According to r2SCAN+rVV10, F adatom on freestanding monolayer 1T-HfSe2 has a most stable charge state for EF at midgap of -1 e.

According to DD-PBE0, substitutional N at the O site in a-InGaZnO with In:Ga:Zn = 2:1:3 (remark: a learned potential made the glass; not checked against measurements, and a related check on crystals missed; a single hole may be bound too weakly) has a standard deviation of the ε(+1/0) transition level across defect sites of 0.33 eV, a standard deviation of the ε(0/-1) transition level across defect sites of 0.43 eV, a σ[ε(+1/0) − EV] over sites of 0.31 eV and a σ[ε(0/-1) − EV] over sites of 0.41 eV.

According to r2SCAN with half a core hole, an O atom (neighbours Ga at 1.83 Å (which has 4 O), Ga at 1.86 Å (5 O), In at 2.13 Å (5 O)) in amorphous In-Ga-Zn-O (In:Ga:Zn = 1:2:1) (defect-free, quenched sample 3, 1 eV broadening, energy scale calibrated to ZnO's measured peak) (remark: such values missed their lab check; a learned potential made the glass) has an O K-edge onset energy (σ = 0.25 Mb) of 532.92 eV, an O K-edge XAS centroid (528–548 eV) of 539.19 eV, a location of the 1st of 2 maxima in the O K-edge absorption cross-section of 535.3 eV and an O K-edge XAS peak position (peak 2 of 2) of 538.1 eV.

At the scalar-relativistic MP2 level, an isolated Pd⁰–Sb⁰ atom pair (lowest electronic state found, spin-unrestricted) (remark: unlike r2SCAN's) shows a twice the total spin projection (2S_z) at 1.6 Å of 1.